According to r2SCAN meta-GGA, WRh3Ir2 in Pmmn has an ωp of 3.90 eV, a root-mean-square Fermi velocity of 2.91 ×10⁵ m/s, a ρ0λ product of 10.3 ×10⁻¹⁶ Ω m², a minimum plasma energy ħω_p of 3.16 eV, a maximum plasma energy ħω_p of 4.92 eV and a ρ × λ (best axis) of 6.68 ×10⁻¹⁶ Ω m².

According to r2SCAN meta-GGA, Ag6SeF5 in C2/m has an ωp of 1.83 eV, a root-mean-square Fermi velocity of 1.90 ×10⁵ m/s, a ρ0λ product of 29.9 ×10⁻¹⁶ Ω m², a minimum plasma energy ħω_p of 0.82 eV, a maximum plasma energy ħω_p of 2.39 eV and a ρ × λ (best axis) of 18.9 ×10⁻¹⁶ Ω m².

At the r2SCAN meta-GGA level, AgAu2Sn2 in Immm shows an ωp of 7.49 eV, a root-mean-square Fermi velocity of 11.2 ×10⁵ m/s, a ρ0λ product of 10.3 ×10⁻¹⁶ Ω m², a minimum plasma energy ħω_p of 5.89 eV, a maximum plasma energy ħω_p of 8.29 eV and a ρ × λ (best axis) of 8.75 ×10⁻¹⁶ Ω m².

According to r2SCAN meta-GGA, Mg4PdSn2 in Cmmm has an ωp of 5.37 eV, a root-mean-square Fermi velocity of 8.86 ×10⁵ m/s, a ρ0λ product of 15.8 ×10⁻¹⁶ Ω m², a minimum plasma energy ħω_p of 4.83 eV, a maximum plasma energy ħω_p of 5.80 eV and a ρ × λ (best axis) of 13.2 ×10⁻¹⁶ Ω m².

According to r2SCAN meta-GGA, Ag2Au7Ge2 in Immm has an ωp of 5.59 eV, a root-mean-square Fermi velocity of 8.60 ×10⁵ m/s, a ρ0λ product of 14.3 ×10⁻¹⁶ Ω m², a minimum plasma energy ħω_p of 5.56 eV, a maximum plasma energy ħω_p of 5.65 eV and a ρ × λ (best axis) of 14.1 ×10⁻¹⁶ Ω m².

According to r2SCAN meta-GGA, MgAg2Au in F-43m has an ωp of 8.53 eV, a root-mean-square Fermi velocity of 13.3 ×10⁵ m/s and a ρ0λ product of 9.09 ×10⁻¹⁶ Ω m².

According to r2SCAN meta-GGA, SrNi2In in Pmma has an ωp of 4.04 eV, a root-mean-square Fermi velocity of 4.08 ×10⁵ m/s, a ρ0λ product of 13.5 ×10⁻¹⁶ Ω m², a minimum plasma energy ħω_p of 3.38 eV, a maximum plasma energy ħω_p of 4.43 eV and a ρ × λ (best axis) of 11.5 ×10⁻¹⁶ Ω m².

According to r2SCAN meta-GGA, Mg2ZrAg in P4/mmm has an ωp of 3.98 eV, a root-mean-square Fermi velocity of 5.23 ×10⁵ m/s, a ρ0λ product of 17.4 ×10⁻¹⁶ Ω m², a minimum plasma energy ħω_p of 3.36 eV, a maximum plasma energy ħω_p of 4.25 eV and a ρ × λ (best axis) of 15.5 ×10⁻¹⁶ Ω m².

According to r2SCAN meta-GGA, Pt5CuAg2 in I4/mmm has an ωp of 4.53 eV, a root-mean-square Fermi velocity of 3.73 ×10⁵ m/s, a ρ0λ product of 12.4 ×10⁻¹⁶ Ω m², a minimum plasma energy ħω_p of 3.05 eV, a maximum plasma energy ħω_p of 5.11 eV and a ρ × λ (best axis) of 9.58 ×10⁻¹⁶ Ω m².

At the r2SCAN meta-GGA level, inverse Heusler Fe2RhGe shows an ωp of 5.40 eV, a root-mean-square Fermi velocity of 4.87 ×10⁵ m/s, a ρ0λ product of 10.6 ×10⁻¹⁶ Ω m² and a spin polarisation of the current of 79 %.

At the r2SCAN+rVV10 level, UTe2Br in C2/m shows an ωp of 1.45 eV, a root-mean-square Fermi velocity of 2.81 ×10⁵ m/s, a ρ0λ product of 69.2 ×10⁻¹⁶ Ω m², a minimum plasma energy ħω_p of 0.23 eV, a maximum plasma energy ħω_p of 2.38 eV and a ρ × λ (best axis) of 26.0 ×10⁻¹⁶ Ω m².

At the r2SCAN meta-GGA level, SrLa3Au2 in Pmc2_1 shows an ωp of 2.27 eV, a root-mean-square Fermi velocity of 2.39 ×10⁵ m/s, a ρ0λ product of 24.9 ×10⁻¹⁶ Ω m², a minimum plasma energy ħω_p of 2.04 eV, a maximum plasma energy ħω_p of 2.50 eV and a ρ × λ (best axis) of 19.7 ×10⁻¹⁶ Ω m².

At the r2SCAN meta-GGA level, Ni3Te2 in Ibam shows an ωp of 4.03 eV, a root-mean-square Fermi velocity of 3.82 ×10⁵ m/s, a ρ0λ product of 12.5 ×10⁻¹⁶ Ω m², a minimum plasma energy ħω_p of 3.32 eV, a maximum plasma energy ħω_p of 4.68 eV and a ρ × λ (best axis) of 9.38 ×10⁻¹⁶ Ω m².

At the r2SCAN meta-GGA level, Sc6RhSe2 in P-62m shows an ωp of 1.91 eV, a root-mean-square Fermi velocity of 1.87 ×10⁵ m/s, a ρ0λ product of 27.6 ×10⁻¹⁶ Ω m², a minimum plasma energy ħω_p of 1.43 eV, a maximum plasma energy ħω_p of 2.61 eV and a ρ × λ (best axis) of 15.6 ×10⁻¹⁶ Ω m².

According to r2SCAN meta-GGA, Y4Mg3Fe2 in P2/m has an ωp of 2.78 eV, a root-mean-square Fermi velocity of 3.12 ×10⁵ m/s, a ρ0λ product of 22.3 ×10⁻¹⁶ Ω m², a minimum plasma energy ħω_p of 2.34 eV, a maximum plasma energy ħω_p of 3.01 eV and a ρ × λ (best axis) of 19.9 ×10⁻¹⁶ Ω m².

At the r2SCAN meta-GGA level, CaNiGe3 in Cmmm shows an ωp of 4.21 eV, a root-mean-square Fermi velocity of 6.16 ×10⁵ m/s, a ρ0λ product of 18.6 ×10⁻¹⁶ Ω m², a minimum plasma energy ħω_p of 2.29 eV, a maximum plasma energy ħω_p of 5.05 eV and a ρ × λ (best axis) of 14.1 ×10⁻¹⁶ Ω m².

At the r2SCAN meta-GGA level, NbZn3Ga3 in R-3m shows an ωp of 5.63 eV, a root-mean-square Fermi velocity of 10.1 ×10⁵ m/s, a ρ0λ product of 15.9 ×10⁻¹⁶ Ω m², a minimum plasma energy ħω_p of 4.90 eV, a maximum plasma energy ħω_p of 5.97 eV and a ρ × λ (best axis) of 14.4 ×10⁻¹⁶ Ω m².

According to r2SCAN meta-GGA, IrPt3Si4 in Pm has an ωp of 3.91 eV, a root-mean-square Fermi velocity of 6.30 ×10⁵ m/s, a ρ0λ product of 21.9 ×10⁻¹⁶ Ω m², a minimum plasma energy ħω_p of 3.20 eV, a maximum plasma energy ħω_p of 4.70 eV and a ρ × λ (best axis) of 16.6 ×10⁻¹⁶ Ω m².

At the r2SCAN meta-GGA level, Mg3Pd2In2 in R-3m shows an ωp of 6.30 eV, a root-mean-square Fermi velocity of 10.6 ×10⁵ m/s, a ρ0λ product of 13.7 ×10⁻¹⁶ Ω m², a minimum plasma energy ħω_p of 3.49 eV, a maximum plasma energy ħω_p of 7.31 eV and a ρ × λ (best axis) of 10.4 ×10⁻¹⁶ Ω m².

According to r2SCAN meta-GGA, La2MgNi3P4 in P-4m2 has an ωp of 2.70 eV, a root-mean-square Fermi velocity of 3.94 ×10⁵ m/s, a ρ0λ product of 28.7 ×10⁻¹⁶ Ω m², a minimum plasma energy ħω_p of 2.40 eV, a maximum plasma energy ħω_p of 2.83 eV and a ρ × λ (best axis) of 26.9 ×10⁻¹⁶ Ω m².

At the r2SCAN meta-GGA level, La2RuGa2 in C2/m shows an ωp of 1.94 eV, a root-mean-square Fermi velocity of 2.73 ×10⁵ m/s, a ρ0λ product of 38.6 ×10⁻¹⁶ Ω m², a minimum plasma energy ħω_p of 1.79 eV, a maximum plasma energy ħω_p of 2.15 eV and a ρ × λ (best axis) of 34.9 ×10⁻¹⁶ Ω m².

At the r2SCAN meta-GGA level, Y6AsO12 in R-3 shows an ωp of 0.67 eV, a root-mean-square Fermi velocity of 0.66 ×10⁵ m/s, a ρ0λ product of 78.8 ×10⁻¹⁶ Ω m², a minimum plasma energy ħω_p of 0.53 eV, a maximum plasma energy ħω_p of 0.73 eV and a ρ × λ (best axis) of 66.8 ×10⁻¹⁶ Ω m².

At the r2SCAN+U level, NiMnTaO6 in P4_2nm shows an ωp of 0.35 eV, a root-mean-square Fermi velocity of 1.32 ×10⁵ m/s, a ρ0λ product of 596 ×10⁻¹⁶ Ω m², a minimum plasma energy ħω_p of 0.32 eV, a maximum plasma energy ħω_p of 0.40 eV and a ρ × λ (best axis) of 490 ×10⁻¹⁶ Ω m².

According to r2SCAN meta-GGA, Ag6AuGe in Amm2 has an ωp of 5.59 eV, a root-mean-square Fermi velocity of 8.83 ×10⁵ m/s, a ρ0λ product of 14.7 ×10⁻¹⁶ Ω m², a minimum plasma energy ħω_p of 4.97 eV, a maximum plasma energy ħω_p of 6.43 eV and a ρ × λ (best axis) of 12.1 ×10⁻¹⁶ Ω m².